Calculated properties

Formula  Symmetry  System  Method  Remark  Result
SrCu2N2  P2/m  ε_biax = -1.5% in the (010) plane  PBEsol  -  a 3.995 Å; lattice constant b 3.338 Å; c 5.310 Å; mass per unit volume 6.021 g/cm^3; average distance from each atom to its closest neighbor 2.022 Å; d_min(N–first shell) 1.826 Å
Pb2ZrSnO6  P4mm  -  r²SCAN  doubtful: it includes the strain energy of another functional's geometry  formation energy -2.19 eV atom⁻¹
Mo  -  -  r²SCAN  -  mean density of states in a window of roughly ±0.2 eV centred on EF 0.574 states/eV per atom; ⟨vF⟩ 8.134 10⁵ m/s
W7Ru  P-4m2  -  PBEsol  -  mean atomic volume 15.7 A^3/atom
Ta7NbC8  C2/m  ε_biax = +1% in the (001) plane  PBE  -  mean atomic volume 11.4 A^3/atom
TiVO4  I-4m2  at a pressure of 12 GPa  LAK  -  mean density of states in a window of roughly ±0.2 eV centred on EF 0.407 states/eV per atom; spin polarization around the Fermi energy 99.48 %; largest local spin magnetic moment μ_spin 0.999 Bohr magnetons
CsAgF3  I4/mcm  -  vdW-DF-cx  -  mean density of states in a window of roughly ±0.2 eV centred on EF 0.277 states/eV per atom
Cu2WS4  -  sheet, +4% in-plane uniaxial strain perpendicular to the shortest lattice vector, other dimensions fixed  PBEsol  -  effective mass of electrons 1.22 m₀
Pb3ZnTe4  Cmmm  -  PET-MAD-S 1.6 (machine-learned potential)  without LO-TO splitting  highest Γ-point phonon frequency 123 cm^-1
InGaN2  P-4m2  +4.5% uniaxial strain along [001], other dimensions held  LDA  without LO-TO splitting  highest Γ-point phonon frequency 601 cm^-1
In3AlGa2Sb6  P31m  -  PBE  -  mean atomic volume 33.2 A^3/atom
CrTiN2  P63/mmc  -  r²SCAN  -  largest local spin magnetic moment μ_spin 2.505 Bohr magnetons